First-principles data

Task: estimate the transition-state theory on HSE06-D3(BJ)//r2SCAN+rVV10 result for the reaction [C2H5O]* + MoO2Cl2 → Cl* + [C2H5O]MoO2Cl at a full inhibitor layer of ethanol (bound by EtOH + OH* → C2H5O* + H2O; 5.4 per nm²) on amorphous Al2O3 surface with an OH density of 7.2 nm⁻² (1.11 nm² surface unit cell, gas-phase pressure of 10 Pa) (remark: not checked against measurements; an unconfirmed saddle; one patch of a glass that a learned potential made; the slab has a lower form; with estimated vibrations).
Answer: Arrhenius activation energy of the reaction from the adsorbed state (400 °C) 0.38 eV, log10 of the rate constant of the reaction from the adsorbed state in s⁻¹ (400 °C) 10.4, log10 of the reverse rate constant in s⁻¹ (400 °C) 10.7 and log10 of the reaction probability per collision (400 °C) -0.9

Q: What does r2SCAN+rVV10//rev-vdW-DF2 give for the conversion of adsorbed CCHCHC(CH)CHC and adsorbed oxygen into adsorbed CCHCHC(C)CHC and adsorbed OH on Rh(111) (remark: the same calculation in rev-vdW-DF2 missed its lab check; the slab's lower magnetic state isn't used)?
A: The activation barrier from the separately adsorbed reactants is 1.57 eV.

Task: estimate the rev-vdW-DF2 result for Sn in place of one Mo atom 4.0 Å below the stepped Mo(321) surface (remark: this method missed its lab check on pure metals).
Answer: substitution energy (Sn taken from solid α-Sn, Mo returned to solid Mo) 0.72 eV

Task: estimate the a collision-limit estimate on CCSD(T)//PBE0-D3(BJ) result for the gas-phase reaction CCl → C + Cl (remark: not checked against measurements).
Answer: log10 of an upper bound on the high-pressure rate constant in s⁻¹ (200 °C) -27.9, log10 of an upper bound on the high-pressure rate constant in s⁻¹ (300 °C) -20.4 and log10 of an upper bound on the high-pressure rate constant in s⁻¹ (400 °C) -15.1